{"compound": "TaNb₂CN₂", "space_group": "#6", "method": "PET-OMAD-S (machine-learned potential)", "bulk modulus B0 [GPa]": 278}
{"compound": "Li₃AlGa₂S₃Se₃ (010) surface", "space_group": "#8", "system": "11.0-Å-thick slab", "method": "r2SCAN", "mean NN distance [Å]": 2.373, "film thickness t from the outermost nuclear positions [Å]": 11.03, "closest atom–atom distance [Å]": 2.273}
{"compound": "Sc₃Y₂AlN₆", "space_group": "#5", "method": "PBE", "hole effective mass (harmonic mean over directions) [m0]": 0.702, "GH [GPa]": 107.7, "Young's modulus (Voigt–Reuss–Hill average) [GPa]": 264.2, "maximum zone-centre vibrational frequency of the computational cell [cm^-1]": 616.1, "excess enthalpy over a mechanical mixture of C2 ScYN₂ and C2 ScAlN₂ [meV per atom]": 54.94}
{"compound": "CsKSe", "space_group": "F-43m", "system": "(110) surface, 14.2 Å film", "method": "HSEsol", "IP [eV]": 3.9}
{"compound": "Al₄P₃As (010) surface", "space_group": "#8", "system": "9.8-Å-thick slab", "method": "PW91", "theoretical minimum direct band gap [eV]": 1.221}
{"compound": "InBP₂", "space_group": "#160", "system": "Se replacing P (Se_{P}) (4-fold site), 1/14 substitution", "method": "vdW-DF", "remark": "doubtful: it includes the strain energy of another functional's geometry", "substitution energy [eV]": 0.6}
{"compound": "NiCdSn₂ (10-10) surface", "space_group": "#164", "system": "14.6-Å-thick slab", "method": "PBE", "theoretical band-gap energy [eV]": 0.0}
{"compound": "SnS₂", "system": "Se replacing S (Se_{S}) in a sheet, 1/24 substitution", "method": "revPBE+D3(BJ)", "E_vac − E_CBM [eV]": 4.9}
{"compound": "In₂SeS", "space_group": "#156", "system": "freestanding sheet, 2L", "method": "LDA", "theoretical band-gap energy [eV]": 1.0}
{"compound": "InCo (110) surface", "space_group": "#221", "system": "4.3-Å-thick slab", "method": "PBEsol", "average DOS within approximately ±0.2 eV of the Fermi level [states/eV per atom]": 1.715, "spin polarisation in the vicinity of the Fermi level [%]": -68.31, "maximum site-projected spin moment [Bohr magnetons]": 1.223}
{"compound": "In2AlN2P", "space_group": "Cm", "system": "neutral Al vacancy (next to 1 N), 36-atom cell", "method": "r2SCAN", "largest displacement of a host atom [Å]": 0.632}
{"compound": "Ga₂Al₅As₇", "space_group": "#1", "system": "neutral Ga vacancy (V_{Ga}), supercell size: 28 atoms, reference: pure elements", "method": "PBEsol", "formation enthalpy [eV]": 3.7}
{"compound": "ScAlN₂", "space_group": "#156", "system": "Si replacing Al (Si_{Al}), x_Si = 25%", "method": "revPBE", "theoretical largest gap near EF [eV]": 2.359, "theoretical energy gap between occupied and unoccupied states [eV]": 0.000}
{"compound": "Hf₂S₃Se", "space_group": "#8", "method": "PET-OMAD-S+D3(BJ) (machine-learned potential)", "remark": "without LO-TO splitting", "highest Γ-point phonon frequency [cm^-1]": 321}
{"compound": "Zn₄TeSe₃", "space_group": "#215", "method": "PBE+U", "remark": "doubtful", "direction-averaged optical dielectric constant": 7.626}
{"compound": "Ta₄Co₈AlAg₃", "space_group": "#139", "method": "PET-OMat-S (machine-learned potential)", "atomic volume [Å^3/atom]": 14}